[RPBE + transition-state theory with r2SCAN vibrations] Al₃Ni (space group Pnma, orthorhombic), Al-rich by 0.2 at.% (remark: the same calculation in r2SCAN missed its lab check on diffusion in compounds; leaves out a mechanism that could be faster; a lower path may exist): Arrhenius activation energy of the a-axis net-transport diffusion coefficient (not the tracer one) of Ni at 300 °C = 2.37 eV, base-10 logarithm of the net-transport diffusion coefficient of nickel along [100], as distinct from its tracer value, in cm²/s at 100 °C = -33.9, base-10 logarithm of the net-transport diffusion coefficient of nickel along [100], as distinct from its tracer value, in cm²/s at 300 °C = -22.8, base-10 logarithm of the net-transport diffusion coefficient of nickel along [100], as distinct from its tracer value, in cm²/s at 400 °C = -19.7